First-principles data

Compound  Symmetry  System  Theory  Remark  Result  experimental value
cubic Pd$_{6}$AuZn  Fm-3m  -  r2SCAN  -  calculated density 12.45 g cm⁻³; energy relative to competing phases 17 meV atom⁻¹; cohesive energy of the solid 3.88 eV/atom; Fermi-level density of states 0.96 per eV per atom  -
hexagonal TiReSi  P-62m  (10-10) facet  r2SCAN  -  surface formation energy 3.06 J/m²  -
AgHg2AlS4  I-42m  -  r²SCAN+rVV10  -  mean atomic volume 23.2 A^3/atom  -
olivine-type Mg$_{2}$SiS$_{4}$  -  -  the study of doping limits (r²SCAN, against HSE06's band edges)  -  n-type pinning energy below the CBM 0.95 eV; VBM-referenced Fermi energy at the hole-doping limit 0.16 eV  -
tetragonal ordered CdTe$_{0.25}$Se$_{0.75}$  I-42m  -  HSE06  -  theoretical minimum vertical gap between the valence and conduction bands 1.47 eV  -
chalcopyrite BeSiAs$_{2}$  -  -  r²SCAN+rVV10  -  calculated density 4.13 g cm⁻³; energy relative to competing phases -117 meV atom⁻¹; cohesive energy of the solid 4.00 eV/atom  -
rhombohedral Mg$_{6}$CdHf(BO$_{3}$)$_{6}$  R-3  -  r2SCAN  -  calculated density 3.69 g cm⁻³; energy relative to competing phases 100 meV atom⁻¹; cohesive energy of the solid 6.05 eV/atom  -
trigonal ordered Mg$_{0.8}$Cd$_{0.2}$Te  P3m1  -  GLLB-SC  -  theoretical ΔE$_{g}$ (smallest vertical gap minus band gap, GLLB-SC) 0.00 eV  -
Sc2TiPt3  P4/mmm  (103) surface  r2SCAN  -  work function 3.75 eV  -
tetragonal Ti$_{6}$Ga$_{2}$N  P4/mmm  -  r2SCAN  -  bulk modulus B$_{0}$ 142 GPa  -
orthorhombic YPd$_{2}$Ge  Pnma  -  r2SCAN  -  formation energy per atom -0.94 eV/atom  -
monoclinic Nb$_{3}$VO$_{8}$  Cm  -  r²SCAN+U  -  mean atomic volume 13.3 A^3/atom  -
CuAu-ordered Ga$_{0.5}$Al$_{0.5}$As  P-4m2  -  r²SCAN+rVV10  -  mean atomic volume 22.6 A^3/atom  -
Ga3AlO6  R-3  (12-32) surface  r²SCAN+rVV10  -  electron affinity (semilocal DFT) 3.48 eV; VBM depth below vacuum (semi-local functional) 7.24 eV  -
CuAu-ordered InGaSb2  P-4m2  start: HSE06  G0W0@HSE06  -  minimum direct G0W0 band gap (HSE06 starting point) 0.49 eV; excess of the smallest direct quasiparticle bandgap over the fundamental one in one-shot GW from HSE06 0.00 eV  Ga0.5In0.5Sb (alloy, F-43m): band gap = 0.43 eV
monoclinic Mg$_{17}$CdAl$_{11}$  Cm  (110) facet  r2SCAN  -  non-dissociative NH$_{3}$ adsorption energy with the r2SCAN functional -0.91 eV  -
rhombohedral ordered Bi$_{2}$Te$_{1.5}$Se$_{1.5}$  R3m  -  vdW-DF-cx  -  mean atomic volume 31.1 A^3/atom  -
trigonal BaRh  P-3m1  -  r2SCAN  -  theoretical energy band gap 0.00 eV  -
trigonal ZnHfN$_{2}$  P3m1  -  r2SCAN  -  calculated density 9.37 g cm⁻³; energy relative to competing phases -69 meV atom⁻¹; cohesive energy of the solid 5.53 eV/atom  -
monoclinic NaCu$_{9}$Si$_{3}$  C2/m  (001) facet  RPBE  -  DFT-RPBE adsorption energy E$_{ads}$ of C 3.03 eV  -
trigonal InSiS$_{3}$  P-31m  -  HSE06  -  mean atomic volume 25.4 A^3/atom  -
tetragonal Ag$_{2}$MgSnSe$_{4}$  I-42m  -  r2SCAN  -  mean atomic volume 27.4 A^3/atom  -
orthorhombic CaPbO$_{3}$ (calcium metaplumbate)  Pnma  -  r²SCAN+rVV10  -  bulk modulus B$_{0}$ 134 GPa  -
monoclinic TaMoC  C2/m  -  r2SCAN  -  calculated density 12.17 g cm⁻³; energy relative to competing phases 50 meV atom⁻¹; cohesive energy of the solid 7.45 eV/atom; Fermi-level density of states 0.37 per eV per atom  -
triclinic Sr$_{16}$Y$_{7}$Bi$_{8}$RhO$_{48}$  P-1  -  r²SCANh  -  net magnetic moment μ 0.00 μB/atom  -
orthorhombic NaCaVO$_{4}$  Cmcm  -  r2SCAN  -  theoretical energy band gap 4.09 eV  -
cubic Na$_{3}$AsS$_{3}$ (trisodium trithioarsenite)  P2$_{1}$3  -  r²SCAN+rVV10  -  formation energy per atom -1.02 eV/atom  -
triclinic YAu$_{3}$(NO$_{2}$)$_{4}$(NO$_{3}$)$_{16}$  P-1  (10-1) facet  r²SCAN+rVV10  -  surface formation energy 0.25 J/m²  -
tetragonal ordered Mg$_{0.2}$Cd$_{0.8}$O  I4/m  -  r2SCAN  -  calculated density 7.44 g cm⁻³; energy relative to competing phases 45 meV atom⁻¹; cohesive energy of the solid 3.57 eV/atom  -
Zr4CoCu3  P4/mmm  -  r2SCAN  the magnetic order is undecided  maximum on-site magnetic moment 1.54 μ_B; μ_0M_s 0.18 T; magnitude of the spin polarization at the Fermi level 11 %  -
Cd3ZnO4  Pmn21  (010) surface  r2SCAN  -  surface formation energy 0.92 J/m²  -
rhombohedral Sr$_{2}$SbCl  R-3m  (0001) facet  r2SCAN  -  IP 3.34 eV  -